At the HSE12s level, the (112̄0) surface of Nb₃WCN₃ in P3m1 (5.9 Å slab) (remark: doubtful: it includes the strain energy of another functional's geometry) shows a surface energy per unit area of 3.5 J/m2.